First-principles data

Q: What does HSE06 give for an interstitial O atom close to the interface between SiO2 and 4H-SiC(1-100) (5.5 Å into the 4H-SiC from interface 2, bonded to 1 C + 1 Si at charge 0, bonded to 4 Si at charge -2) (remark: one site in one model; a metastable level; its depth differs with its charge; this method missed its lab check; includes rebonding)?
A: The total mass-weighted displacement, -1/-2 is 10.1 amu^½ Å.

Task: estimate the B2GP-PLYP-D3(BJ)//ωB97X-D3(BJ) result for the gas-phase dissociative electron attachment e⁻ + PMe2(SiMe3) → PMe2⁻ + SiMe3 (remark: not checked against measurements).
Answer: thermochemical reaction threshold ΔE(0 K) 2.52 eV

Q: What does HSE06 on r2SCAN geometries give for an O atom (bonded to 2 In and 1 Ga; 3.06 Å from the defect) at interstitial H (charge -1; as H on metal; nearest metals In at 1.8 Å, Ga at 2.4 Å, Ga at 2.9 Å, In at 2.9 Å and Zn at 3.0 Å) in amorphous multicomponent oxide with In, Ga and Zn cations in a mole ratio of 3:2:1 (remark: such values missed their lab check; a learned potential made the glass; usually not the lowest form at this charge)?
A: The C_Q(¹⁷O) is 4.96 MHz.

Task: estimate the r2SCAN+rVV10//rev-vdW-DF2 result for SiH3SiH2 on Si-precovered (13.7 nm⁻²), Si-terminated NbSi2(10-12) (1.53 nm² cell) (remark: the same calculation in rev-vdW-DF2 missed its lab check on clean surfaces; the layer has a lower arrangement that the search missed).
Answer: formation energy referenced to gas-phase SiH4 and H2 -0.86 eV

Task: estimate the RPBE on r2SCAN geometries result for vacancy-mediated Pt diffusion in titanium silicocarbide (Ti3SiC2) (No. 194) (on Si's site, paired with a vacancy of Si) (remark: not checked against measurements).
Answer: solute–vacancy binding energy (positive = attractive) 0.01 eV

Task: estimate the PBEsol on r2SCAN geometries result for V migration by the vacancy mechanism in RuAl (Pm-3m) (on Al's site, paired with a vacancy of Al) (remark: not checked against measurements; a lower, disordered structure isn't counted; the vacancy wasn't relaxed in its final electronic state; in the lowest pair an atom of Ru has filled the Al vacancy and left its own site empty).
Answer: solute–vacancy binding energy (positive = attractive) -0.04 eV

Q: What does r2SCAN give for P diffusion along the (11-22)[1-100] symmetric tilt grain boundary in hcp Ru (remark: this method missed its lab check)?
A: The substitutional phosphorus energy relative to the most stable phosphorus state there is 0.00 eV, the energy of the P–vacancy pair on the Ru lattice sites above the P ground-state configuration there is 1.58 eV and the relative energy of the P interstitial or interstitialcy, referenced to the most stable P state there is 0.44 eV.

Task: estimate the r2SCAN result for a hydroxyl's H at interstitial H (charge -1; with two electrons trapped on metals) in amorphous multicomponent oxide with In, Ga and Zn cations in a mole ratio of 2:2:1 (remark: such values missed their lab check, which had only other elements; a learned potential made the glass; some sites may ionize in a larger cell; some sites aren't minima in HSE06; some sites include a lasting rearrangement of the glass; most sites are probably less stable than at charge +1).
Answer: average absolute value of C_Q(²H) across 33 sites 0.238 MHz, smallest absolute ²H quadrupole coupling constant C_Q among 33 sites 0.116 MHz, magnitude of the ²H NQCC C_Q, highest of 33 sites 0.310 MHz, spread (1 s.d.) in the absolute value of the nuclear quadrupole coupling constant C_Q of ²H among 33 sites 0.043 MHz and site-averaged ²H quadrupolar coupling magnitude abs(C_Q) over 5 sites with the host O bonded to 2 In 0.253 MHz

Q: What does r2SCAN give for the W–C complex (WMo–CS) in 2H-molybdenum(IV) sulfide (2H polytype, at the measured lattice, charge 0, Cs symmetry, atom: the defect's C, with 1 W and 2 Mo as neighbours)?
A: The largest principal self-force constant with all other atoms frozen is 17.8 eV/Å², the self-force constant along the middle principal axis with the rest of the lattice frozen is 15.8 eV/Å² and the on-site force constant along the softest direction (all other atoms fixed) is 14.6 eV/Å².

Task: estimate the r2SCAN+rVV10 result for vacancy-compensated Nd-doped Pca2₁ HfO2, Nd on 6.25% of cation sites and vacancies on 1.56% of O sites (clamped to the polar phase's (001) plane at 0% biaxial strain, in its own lowest orientation, one quasi-random Hf30Nd2O63 cell) (remark: not checked against measurements).
Answer: total energy relative to the ferroelectric orthorhombic (Pca2_1) film 0.0 meV per formula unit

Q: What does HSE06 give for Ti on Hf's site in HfSiO4 (I41/amd) (charge +1, spin 1/2, about C1 symmetry, nucleus: O with 1 Si at 1.65 Å, 1 Ti at 2.08 Å and 1 Hf at 2.32 Å, 2.63 Å from the atom with the most spin)?
A: The smallest-magnitude principal value of the ¹⁷O hyperfine tensor is -4.50 MHz, the intermediate-magnitude principal value of the ¹⁷O hyperfine tensor is -4.73 MHz, the ¹⁷O principal hyperfine coupling constant (largest in magnitude) is -17.2 MHz and the core-polarisation term of the isotropic ¹⁷O HFCC is 3.29 MHz.

Task: estimate the rev-vdW-DF2 result for Cu(hfac)(vtms) adsorbed on Al/Cu-terminated θ-CuAl2(101) (hfac: hexafluoroacetylacetonate, vtms: vinyltrimethylsilane, SiC5H12) (remark: this method missed its lab check on binding energies; some starts fell apart, so it may be short-lived).
Answer: harmonic ΔG_ads at 200 °C, 10 Pa -0.73 eV, harmonic ΔG_ads at 300 °C, 10 Pa -0.43 eV and harmonic ΔG_ads at 400 °C, 10 Pa -0.14 eV

Task: estimate the HSE06 result for Ta incorporated on the Hf sublattice (TaHf) in ordered Hf0.5Zr0.5O2 (No. 7) (polar orthorhombic phase, Hf and Zr in alternate (001) planes, charge -1, spin 1, about C1 symmetry, nucleus: Hf with 7 O at 2.05 to 2.27 Å, 3.53 Å from the atom with the most spin) (remark: hardly checked against measurements for such a metal; the isotropic part lacks core polarization).
Answer: ¹⁷⁷Hf isotropic hyperfine parameter a_iso 5.86 MHz and ¹⁷⁷Hf anisotropic hyperfine parameter b (A∥ = a + 2b) 0.24 MHz

Q: What does HSE06 (partly with r2SCAN force constants) + T-matrix and Boltzmann transport give for Co incorporated on the Zn sublattice (CoZn) in zinc(II) oxide (ZnO) (charge +1, 4 unpaired electrons, no free-carrier scattering, 1e20 defects/cm³, averaged over directions) (remark: the same calculation in r2SCAN missed its lab check on dopants that give free carriers; the defect's scattering is probably a little low; leaves out scattering by the defect's spin or reorientation; the change in the bonds probably reaches beyond the atoms calculated)?
A: The lattice thermal conductivity at 300 K with defect scattering from force-constant changes only is 49.0 W/m·K.

Q: What does r2SCAN+rVV10 give for one Ga atom on a free-standing trigonal-prismatic (1H) WS2 monolayer missing two adjacent S atoms from its upper face (remark: not checked against measurements)?
A: The Eb(top→bottom) through the sheet, referenced to the landing site is 3.87 eV and the Eb(bottom→top) through the sheet, referenced to the landing site is 3.47 eV.

Q: What does ωB97M-V with measured sublimation enthalpies give for the reaction Pt(CH3)2(cod)(g) + 25/4 O2(g) → Pt(s) + 10 CO(g) + 13/2 H2(g) + 5/2 H2O(g) (cod: 1,5-cyclooctadiene) (remark: this method missed its lab check)?
A: The ΔH_rxn(298 K) is -18.58 eV.

Q: What does HSE06 on r2SCAN geometries give for an In atom (neighbours O at 2.13, 2.20, 2.23, 2.23, 2.28 and 2.39 Å; nearest metal Zn at 2.87 Å; 2.4 Å from the defect) at an O vacancy (charge +2; the missing O was bonded to 4 In; nearest metals In at 1.8 Å, In at 2.4 Å, In at 2.9 Å, In at 3.0 Å and Zn at 3.2 Å) in non-crystalline In-Zn oxide of metal composition In:Zn = 5:1 (remark: such values missed their lab check, which had only other elements; a learned potential made the glass)?
A: The indium-115 quadrupolar coupling C_Q is -237 MHz and the electric field gradient asymmetry parameter is 0.43.

Task: estimate the r2SCAN result for nickel disilicide (NiSi2) (No. 225) (fluorite-type structure, in tension along [100], other stresses relaxed) (remark: past the first instability in r2SCAN).
Answer: E_strain at tensile strain ε = 55% 753.0 meV atom⁻¹, E_strain at tensile strain ε = 57.5% 804.7 meV atom⁻¹, E_strain at tensile strain ε = 60% 856.8 meV atom⁻¹, E_strain at tensile strain ε = 62.5% 908.9 meV atom⁻¹, E_strain at tensile strain ε = 65% 960.9 meV atom⁻¹ and E_strain at tensile strain ε = 67.5% 1012.6 meV atom⁻¹

Q: What does HSE06 give for W on the Si site near the interface of SiO2 on Si3N4 (1.2 Å into the amorphous SiO2 from interface 2, at a site bonded to 1 N + 3 O, Fermi level at the VBM of amorphous Si3N4, against bcc W and Si) (remark: one site in one model; includes a wider rearrangement of the stack; not converged with the cell's size; a hybrid's energy for a metal is a doubtful reference; not checked against measurements)?
A: The formation energy for a defect charge of -2 is 11.44 eV.

Q: What does r2SCAN+rVV10 give for zinc blende Zn0.67Mg0.33O doped with Zr on 2.08% of cation sites, charge-compensated by cation vacancies on 2.08% of cation sites (stress-free, one quasi-random Zn30Mg16ZrO48 cell) (remark: the same calculation in HSE06 missed its lab check)?
A: The computed band-gap energy (counting any defect levels) is 1.66 eV.

Task: estimate the r2SCAN with half a core hole result for an O atom (of a hydroxyl; neighbours Zn at 1.91 Å (which has 4 O), In at 2.30 Å (6 O); H at 0.976 Å; 0.98 Å from the defect) at interstitial H (charge +1; as a hydroxyl; nearest metals Zn at 2.4 Å, In at 2.6 Å, In at 2.8 Å, In at 2.9 Å and In at 3.0 Å) in non-crystalline In-Zn oxide of metal composition In:Zn = 2:1 (remark: such values missed their lab check; a learned potential made the glass; the structure isn't a minimum in HSE06).
Answer: O K-edge onset energy relative to that of the same atom in the defect-free cell 2.08 eV and shift in the center of gravity of the O K-edge absorption relative to the same atom without the defect 1.93 eV

Task: estimate the HSE06 ΔSCF on r2SCAN geometries result for a Ga atom (with a share of the trapped electrons; neighbours O at 1.91, 1.92, 1.99 and 2.01 Å; nearest metal Ga at 2.80 Å; 1.83 Å from the defect) at an O vacancy holding one H (charge -1; as H on metal; the missing O was bonded to 4 Ga; nearest metals Ga at 1.4 Å, Ga at 1.8 Å, Ga at 2.3 Å, Ga at 2.5 Å and Ga at 3.3 Å) in non-crystalline In-Ga oxide of metal composition In:Ga = 1:5 (remark: not checked against measurements; a learned potential made the glass; it may ionize in a larger cell; metals trap two of the electrons, and in HSE06 such forms are almost never as stable as charge +1; without the cell's charged background, about 0.2 eV higher per unit of positive charge).
Answer: Ga 2p XPS binding energy shift vs. the mean over Ga atoms in the defect-free film -0.92 eV

Task: estimate the HSE06 on r2SCAN geometries result for an O atom (bonded to 2 In and 1 Ga; 2.33 Å from the defect) at an O vacancy (charge +2; the missing O was bonded to 2 In and 1 Ga; nearest metals Ga at 2.1 Å, In at 2.2 Å, In at 2.4 Å, Ga at 2.9 Å and Ga at 3.4 Å) in non-crystalline In-Ga oxide of metal composition In:Ga = 1:2 (remark: such values missed their lab check; a learned potential made the glass).
Answer: C_Q(¹⁷O) 6.77 MHz

Q: What does r2SCAN give for an As vacancy near the interface of pseudomorphic In0.5Al0.5As on In0.5Ga0.5As(001) (5.1 Å into the In0.5Al0.5As from interface 1, at a site bonded to 2 Al + 2 In) (remark: one site in one model; the defect moves or rebonds away from this site; includes a wider rearrangement of the stack; not converged with the cell's size; the same calculation in HSE06 missed its lab check)?
A: The effective electron correlation energy, U_eff, of the defect in charge state -2 is -0.15 eV.

Task: estimate the harmonic transition-state theory on RPBE//rev-vdW-DF2 result for the elementary step CH3NC(CH3)NCH* → CH3CNCH* + CH3N* on CoSi2(110) with mixed Co/Si termination.
Answer: log10 of the forward rate constant in s⁻¹ at 200 °C 1.7, log10 of the forward rate constant in s⁻¹ at 300 °C 3.7, log10 of the forward rate constant in s⁻¹ at 400 °C 5.0 and log₁₀(k_−1/s⁻¹), reverse step, per site with θ = 1 for each reacting adsorbate, T = 300 °C -0.4

Task: estimate the r2SCAN+rVV10 result for a short-circuited RuAl(110)/wurtzite AlN(0001)/RuAl(110) capacitor (8 cation planes thick, CsCl-type RuAl strained to fit the film, abrupt single-domain model, polarized from bottom to top, with one N moved from the film's outermost layer into the electrode at the top interface, one per 83 Å², neutral cell, planes counted from the interface that the polarization points away from) (remark: not checked against measurements; the electrode is strained by up to 6.2%; an electrode reconstructed).
Answer: out-of-plane polar off-centering of cations relative to anions in cation plane 7 0.57 Å and out-of-plane polar off-centering of cations relative to anions in cation plane 8 0.72 Å

Q: What does HSE06 on r2SCAN geometries give for an O atom (bonded to 4 Ga at 1.85 to 2.26 Å) in amorphous In-Ga-Zn oxide (In:Ga:Zn = 1:4:1) (defect-free, quenched sample 4) (remark: such values missed their lab check; a learned potential made the glass)?
A: The C_Q(¹⁷O) is 3.10 MHz.

Q: What does r2SCAN give for P-substituted Si3Ge (P-4m2 host, 0.521% P occupancy of the Si sites, 1.9×10²⁰ dopants per cm³) (ordered alloy, periodic array of neutral dopants, site beside 4 Si, at the undoped r2SCAN lattice, site symmetry -42m, no spin-orbit coupling) (remark: not checked against measurements; another form is close in energy, and other methods may prefer it; the sampled k-points may miss some valleys)?
A: The EF − EC (undoped host with the same number of electrons in jellium) is 0.225 eV.

Task: estimate the HSE06 ΔSCF on r2SCAN geometries result for Zn on Al's site next to a vacancy of N in wurtzite AlN (P63mc) (charge +2, atom: Zn with 3 N at 1.93 to 1.94 Å, part of the defect) (remark: such values missed their lab check, which had only other elements).
Answer: Zn 2p binding energy minus that of zinc substituting for aluminum in charge state -1 2.32 eV

Q: What does r2SCAN give for an O atom (bonded to 1 In and 2 Zn; 3.56 Å from the defect) at an O vacancy holding one H (charge +1; as H on metal; the missing O was bonded to 1 In and 3 Zn; nearest metals Zn at 1.7 Å, Zn at 2.0 Å, Zn at 2.3 Å, In at 2.8 Å and In at 3.1 Å) in non-crystalline In-Zn oxide of metal composition In:Zn = 1:2 (remark: such values missed their lab check; a learned potential made the glass; includes a lasting rearrangement of the glass)?
A: The C_Q(¹⁷O) is 2.84 MHz and the electric field gradient asymmetry parameter is 0.71.

Q: What does transition-state theory on rev-vdW-DF2 with r2SCAN+rVV10's prefactor give for a single In adatom on monolayer 1T-HfS2 (remark: the same calculation in r2SCAN+rVV10 missed its lab check on barriers; only a scale, as the barrier is under 3 kT)?
A: The surface-diffusion hop rate per path, lowest-barrier direction, 100 °C is 6.3e+10 s⁻¹, the surface-diffusion hop rate per path, lowest-barrier direction, 250 °C is 1.4e+11 s⁻¹ and the surface-diffusion hop rate per path, lowest-barrier direction, 400 °C is 2.3e+11 s⁻¹.

Task: estimate the r2SCAN result for a Ga atom (with a share of the trapped electrons; neighbours O at 1.87, 1.91 and 1.96 Å; nearest metal Zn at 2.48 Å; 4.16 Å from the defect) at interstitial H (charge -1; as a hydroxyl; nearest metals Zn at 2.4 Å, Zn at 2.5 Å, Zn at 2.5 Å, Zn at 2.6 Å and Ga at 2.8 Å) in non-crystalline Ga-Zn oxide of metal composition Ga:Zn = 1:5 (remark: a learned potential made the glass; metals trap two of the electrons, and in HSE06 such forms are almost never as stable as charge +1; includes a lasting rearrangement of the glass).
Answer: gain ΔNs in sphere-integrated s-state occupation, referenced to the same atom in the defect-free system 0.11